First-principles data

* AuNi2Zr2 (space group P4/mbm): PET-OMat-S (machine-learned potential) bulk modulus 147 GPa
* PtNiGa (space group C2/m): optPBE-vdW density of states within about 0.2 eV of the Fermi level 0.432 states/eV per atom
* GaBiO3 (space group Pmc21), V_O (q = 0) (site 3 of 3), 30-atom cell: HISS+SOC computed widest gap near the Fermi level 2.140 eV, computed gap between filled and empty levels 2.140 eV
* Hf2Zr5TaN8 (space group P1), C substituting for N (site 8 of 8), 1 in 16: HSE06 density of states within about 0.4 eV of the Fermi level 0.209 states/eV per atom
* Ge5Si11 (space group P3m1), As_Ge (site 3 of 5), 1 in 20: OFR2 computed gap between filled and empty levels 0.000 eV
* Sr2RbCsSb2 (space group P4mm): HSE06 mean electron effective mass 0.23 electron masses
* Nb3S4 (space group P63/m), Ag_Nb, 1 in 12: GFN1-xTB (tight binding) density of states within about 0.4 eV of the Fermi level 0.897 states/eV per atom
* CaLaBi6 (space group P4/mmm): r2SCAN+SOC density of states within about 0.4 eV of the Fermi level 0.579 states/eV per atom
* Ga3N2P(11-20) surface (space group P3m1), 10.2 Å film: HSE12 (remark: doubtful: it includes the strain energy of another functional's geometry) surface energy 0.56 J/m²
* WMo3Se4Te4 (space group Pmm2), Fe substituting for Mo (site 3 of 3), 1 in 6: PBEsol+DMFT largest lasting moment of a d shell in the paramagnet 0.213 μB, largest instantaneous moment of a d shell 1.787 μB
* NaCsSb (space group I4/mmm): optPBE-vdW (remark: doubtful: it includes the strain energy of another functional's geometry) formation energy -0.45 eV per atom
* PtSn2S6, Sn_S (q = 0) (next to 3 Sn) in a sheet, 27-atom cell: r²SCAN (remark: doubtful) electron affinity 5.49 eV
* Ti3VCN3 (space group R3m): HSE06 computed band gap 0.00 eV
* MnRhNiAl (space group F-43m): PBEsol largest spin moment on one atom 3.431 μB
* ZnIrScY, (110) film, about 10 Å thick: WC computed band gap 0.00 eV
* Al3As2Sb (space group P1), Ge_Al (site 4 of 6), 1 in 12: HSE06 computed widest gap near the Fermi level 0.482 eV, computed gap between filled and empty levels 0.000 eV